Calculated properties

We ran RPBE//r²SCAN+rVV10 on the reaction Pb* + 2 F* + 2 HBr(g) → Pb vacancy + PbBr2(g) + 2 HF(g) at a top Pb atom (originally bonded to 7 F) on β-PbF2(111) slab (1.35 nm² cell) (remark: r2SCAN+rVV10 missed its lab check on which materials etch; may include a rearrangement of the surface; the vacancy's form may be peculiar to r2SCAN+rVV10) and found that its overall reaction energy per atom removed is 1.80 eV.
We ran HSE06-D3(BJ)//r²SCAN+rVV10 on the reaction Sn* + 4 F* + 2 CO(g) → Sn vacancy + SnF4(CO)2(g) at a top Sn atom (originally bonded to 5 O and 1 F) on fluorinated rutile SnO2 (110) facet with 9.3 × 10¹⁴ F atoms/cm² (1.29 nm² cell) (remark: not checked against measurements; sensitive to the slab's thickness) and found that its overall reaction energy per atom removed is 5.25 eV.
We ran ωB97M-V//r²SCAN+rVV10 on the reaction Sr* + 2 F* + 2 C2H6(g) → Sr vacancy + Sr(C2H5)2(g) + 2 HF(g) at a top Sr atom (originally bonded to 7 F) on (111) SrF2 (1.29 nm² cell) (remark: r2SCAN+rVV10 missed its lab check on which materials etch) and found that its overall reaction energy per atom removed is 12.64 eV.
We ran ωB97M-V//r²SCAN+rVV10 on the etch reaction CdF2(s) + 2 CH3OH(g) → Cd(OCH3)2(g) + 2 HF(g) of bulk CdF2 in Fm-3m (remark: only r2SCAN+rVV10 has a lab check's verdict) and found that its overall reaction energy per atom removed is 4.11 eV.